[HSE06-D3(BJ)//r2SCAN+rVV10] α-Al2O3(0001), hydroxylated, 15.3 bridging OH groups/nm², reaction CoCp(CO)2 → Co(C5H5)(CO)* + CO (neutral ligand's displacement), lateral cell area of 1.37 nm² (remark: not checked against measurements; a spin crossing wasn't calculated; a structure isn't fully relaxed; its electronic state is in doubt): activation barrier (from the adsorbed state) = 1.47 eV, transition-state energy (relative to the separated reactants) = 0.60 eV, reverse barrier (from the adsorbed products) = 0.04 eV
[r2SCAN] Ga-Zn-O in the amorphous phase (Ga:Zn at. ratio 5:1), Ga atom (bonded to 5 O; 3.15 Å from the defect) at an O vacancy holding two H (charge +2; as one H on metal and a hydroxyl; the missing O was bonded to 3 Ga; nearest metals Ga at 1.6 Å, Ga at 2.6 Å, Ga at 3.0 Å, Ga at 3.3 Å and Ga at 3.3 Å) (remark: not checked against measurements; a learned potential made the glass; without the cell's charged background, about 0.2 eV higher per unit of positive charge; with the core hole its sign may differ): initial-state Ga 1s binding-energy shift (relative to its element's mean in the defect-free film) = 0.49 eV, initial-state Ga 1s binding-energy shift (relative to the same atom without the defect) = 0.29 eV
[r2SCAN+rVV10] initially clean ZrN(100) with 7.2 nm⁻² N exchanged for O, A = 0.84 nm² per surface cell: number of broken back bonds in the cell = 0
[PBEsol] perovskite CaTiO3 with 4 Ca replaced by Nd and 4 Ti by Al in a supercell of 8 formula units, space group P1, single quasi-random configuration, relaxed stress-free cell, referred to pseudocubic axes a ≤ b ≤ c (remark: the same calculation in PBEsol on the r2SCAN+rVV10 structure missed its lab check): optical permittivity along a = 5.16, optical permittivity along b = 5.18, optical permittivity along c = 5.25
[HSE06] beta-Ga2O3 (C2/m), germanium–titanium complex (Ge(Ga)–Ti(Ga)), charge +1, spin 1/2, on the Ga site with 4 O at a mean 1.84 Å and the Ga site with 6 O at a mean 2.00 Å, about C1 symmetry, nucleus: Ti with 6 O at 1.96 to 2.13 Å, part of the defect and with the most spin (remark: transition-metal guests' couplings missed their lab check; much of the isotropic part may be the PAW potential's error; the orbital term is left out, and may be large): isotropic ⁴⁷Ti hyperfine coupling a = 43.3 MHz
[optB88-vdW//rev-vdW-DF2] the reaction Al(N(CH3)2)3* → Al(N(CH3)2)2* + N(CH3)2* on Al/Ni-terminated NiAl(110) precovered with 2.4 dmap per nm², 1.64 nm² cell, dmap: 1-dimethylamino-2-propoxide (remark: the same calculation in rev-vdW-DF2 missed its lab check on clean surfaces' barriers; the layer has a lower arrangement that the search missed; the surface itself rearranges; the layer rearranges into a higher form than its reference, and a lower one may exist; any barrier to entering the layer is left out): energy of the transition state relative to the gas-phase reactant = -0.42 eV
[r2SCAN+rVV10] Sr/Ta co-substituted Pca2₁ ZrO2 (Sr on 3.12% of cation sites, Ta on 6.25% of cation sites), stress-free cell, one SQS of composition Zr29Ta2SrO64, uniform +P to -P reversal, polar ↔ spacer layers: mean travel of the anions relative to the cations = 0.576 Å, effective charge of an anion over its travel = -1.97 e
[r2SCAN] 4H-SiC (P63mc), Cl on C's site next to a vacancy of Si, in its lowest form at each charge (remark: the spin is unsure; not checked against measurements): relaxation volume (charge +1, Fermi level at the valence band top) = 7.8 Å³, relaxation volume (charge +1, Fermi level at the conduction band bottom) = 8.1 Å³, slope of the formation energy with tensile biaxial strain in the (001) plane (charge +1, Fermi level at the valence band top) = -226 meV/%, slope of the formation energy with tensile strain under uniaxial stress along [100] (charge +1, Fermi level at the valence band top, minimum over orientations) = -107 meV/%, slope of the formation energy with tensile strain under uniaxial stress along [100] (charge +1, Fermi level at the valence band top, maximum over orientations) = -82 meV/%